Simulation summary

PBEsol on r2SCAN geometries predicts that Zr-site Y in ZrB2 (P6/mmm) (rich limits from the elemental reference phases or the onset of spontaneous vacancy formation, neglecting secondary compound phases) (remark: not checked against measurements; may not be converged with the cell's size) has a dissolution energy of Y from bulk Y (Zr-rich) of 1.22 eV and a dissolution energy of Y from bulk Y (B-rich) of -2.02 eV. HISS gives Zn-site Cu in ZnSe (total magnetic moment 1 μB for q = 0 and 0 μB for q = -1) (remark: from an extrapolated curve; such barriers missed their lab check, and real ones can be far lower) a classical hole capture barrier at charge -1 from the configuration coordinate diagram of 0.34 eV. HISS gives H-decorated O vacancy near the interface of amorphous ZrO2 on amorphous SiO2 (0.3 Å from interface 1 on the amorphous ZrO2 side) (remark: one site in one model; not checked against measurements) a binding energy Eb referenced to an isolated H atom, positive for a bound state, with the defect charge unchanged at +1 of 4.15 eV and a binding energy Eb referenced to an isolated H atom, positive for a bound state, with the defect charge unchanged at 0 of 2.05 eV. r2SCAN+rVV10 predicts that a surface Si atom (bonded to 4 N; 0.5 Å below the adsorbate-free surface's top heavy atom) beside reacted CHF3 (split into CHF (on N) and 2 × F (on Si)) on bare β-Si3N4(0001) (coverage 0.67 per nm²) (remark: the surface is metastable, as it has a lower form; other products may be lower) has a shortest Si-N bond distance of 1.68 Å and a longest Si-N bond distance of 2.00 Å. HSE06 on r2SCAN geometries gives an O atom (neighbours Ga at 1.84 Å (which has 5 O), Zn at 1.88 Å (4 O), Zn at 1.94 Å (4 O); 2.76 Å from the defect) at an O vacancy holding one H (charge +1; as H on metal; the missing O was bonded to 1 In, 1 Ga and 1 Zn; nearest metals Zn at 1.9 Å, In at 2.2 Å, In at 3.0 Å, Zn at 3.1 Å and Zn at 3.1 Å) in a-InGaZnO (In:Ga:Zn = 2:1:3) (remark: such values missed their lab check; a learned potential made the glass; includes a lasting rearrangement of the glass) a C_Q(¹⁷O) of 2.54 MHz and an asymmetry ηQ of the quadrupole coupling tensor of 0.33. RPBE predicts that a lone Hf adatom on Ti-terminated TiN(111) with nothing else adsorbed (remark: the same calculation in r2SCAN+rVV10 missed its lab check on barriers; the program warned about an electronic state; the slab's magnetism may be an artefact) has an adatom migration barrier for hopping in the most favourable direction of 0.147 eV. r2SCAN+rVV10 gives polar orthorhombic Hf0.5Zr0.5O2 (space group 29) with cation-site Sr at 6.25% and compensating O vacancies on 3.12% of the O sublattice (Hf15Zr15Sr2O62 SQS supercell, one configuration, matched to the polar phase's (111) plane at 0% biaxial strain, own lowest-energy orientation) a unit-cell volume per cation site of 34.01 Å3 and an average biaxial film stress σf (compressive negative) of 0.0 GPa. r2SCAN+rVV10 gives the Zn_n cluster (n = 2) on a clean wurtzite ZnO(10-10) slab (energetically best arrangement flat on the substrate) a closest Zn···Zn contact within the cluster of 3.23 Å, a minimum distance to surface O atoms of 2.04 Å, a net Bader charge of the cluster of 0.52 e, a ms of the cluster (Hirshfeld, net) of 0.0 μ_B and an energy to detach the cluster from the support with its shape held frozen (positive if bound) of 1.97 eV. HSE predicts that a Ge–N defect pair (Ge_{Zr}–N_{O}) in m-ZrO2 (charge 0, spin 1/2, on the O site with 3 Zr at a mean 2.09 Å, about C1 symmetry, nucleus: Zr with 6 O at 2.05 to 2.31 Å and 1 N at 2.25 Å, 2.25 Å from the atom with the most spin) (remark: this charge is never the stable one; the isotropic part is numerically unsure by about 3 MHz; the isotropic part lacks core polarization) has a ⁹¹Zr principal hyperfine coupling constant of smallest magnitude of 13.0 MHz, a ⁹¹Zr hyperfine interaction tensor eigenvalue of second-largest magnitude of 13.7 MHz and an A(⁹¹Zr) principal value (largest in magnitude) of 15.6 MHz. ωB97M-V/SMD//B3LYP-D4 with no outer waters gives the reaction [Mn(C2H4NO2)(H2O)4]⁺ + C2H4NO2⁻ ⇌ [Mn(C2H4NO2)2(H2O)2] + 2 H2O in aqueous solution (ligand, in any protonation state: glycinate) (remark: this method missed its lab check; the method's mean absolute error on like measurements is 9.3 log units) a log10 of the complex formation constant at 25 °C of 8.8 and a standard Gibbs free energy change for the reaction at 25 °C of -50.1 kJ/mol. ωB97X-D3(BJ) gives the vapor-phase abstraction reaction of Si(OCH3)4 with oxygen atoms producing Si(OCH2)(OCH3)3 and OH a length of the newly formed O–H bond in the second product of 0.98 Å, a Mayer bond index for the O-H bond formed in the second product of 0.99 and a Hirshfeld charge of the oxygen atom in the second product of -0.17 e. r²SCAN predicts that a Ga DB backed by three N atoms near the interface of SiO2 with the polar faces of GaN (0.7 Å into the GaN from interface 1, the Ga face, (0001), of GaN against SiO2, total charge 0, reaction: Ga-H → bare Ga + H on a nearby anion) (remark: one path at one site in one model; not checked against measurements) has a total-energy change from initial to final state of 1.89 eV. r2SCAN+rVV10//rev-vdW-DF2 predicts that H(ads) on Ru(0001) with an existing CH2CHCH2 coverage of 2.9 nm⁻² (supercell area of 1.02 nm²) (remark: the same calculation in rev-vdW-DF2 missed its lab check on clean surfaces) has a formation energy relative to H2(g) of -0.72 eV and a change in E_ads with respect to the pristine surface (positive = less strongly bound) of 0.01 eV. DFT-LDA predicts that a CuInP2S6-type monolayer of CuInP2Se6 (at +2% biaxial strain, uniform polarization reversal at fixed lattice) (remark: not checked against measurements) has a ferroelectric switching barrier of 89.12 meV per 10-atom cell. optB86b-vdW on r2SCAN geometries predicts that vacancy-assisted Be migration in MoSi2 (I4/mmm) (replacing silicon, with a silicon-site vacancy as its partner) (remark: the same calculation in r2SCAN missed its lab check; may not be converged with the cell's size) has an extrinsic diffusion activation energy (fixed vacancy concentration) of 0.96 eV. PBE0-D3(BJ)/SMD//B3LYP-D4 predicts that the Hf–O cleavage reaction HfF3–OSi(OH)3 + HF + H3O⁺ in water (hafnium silicate cluster model) (3 further explicit waters, etchant at 1 mol/L, its parts already together, a second alternative to the lowest path found, a path on which the metal first binds the new group) (remark: this method missed its lab check; the metal has fewer neighbors than in many solids, so may react far more easily than its film; the metal may hold too few waters; ωB97M-V's barriers on metals are below measured ones; forms with a further bridge, which can be much lower, were left out) has a maximum Gibbs energy rise from the reactants or any minimum to a later transition state at 25 °C of 45.7 kJ/mol.